Simulation summary

| Compound | Case | Functional | Remark | Result |
|---|---|---|---|---|
| OH/NH-terminated β-Si₃N₄(0001) (6.0 OH nm⁻², 6.0 NH nm⁻²) | band of the bend of OH bonded to Si (3 modes per cell) at the reacting site after the step O-H* + Hf(NMe2)4 → O-Hf(NMe2)3* + HNMe2, 1.5 nm² cell | r²SCAN+rVV10 | not checked against measurements; the product may have lower forms | IR band intensity per simulation cell (electric field along the surface normal) 100 km/mol |
| single Al adatom at an A step (with a square microfacet) of Ti(0001) | - | RPBE | the same calculation in r2SCAN+rVV10 missed its lab check on barriers | terrace hopping barrier, upper terrace 0.147 eV; Ea for hopping along the step foot 0.366 eV; step-descent barrier by hopping, from the upper step edge 1.084 eV; Ehrlich–Schwoebel barrier for hopping (step-descent saddle energy minus terrace saddle energy) 0.853 eV; energy barrier for an adatom at the upper step edge to descend by exchange with a step-edge atom 0.308 eV; step-edge (Ehrlich–Schwoebel) barrier for interlayer exchange, descent saddle minus terrace saddle 0.078 eV |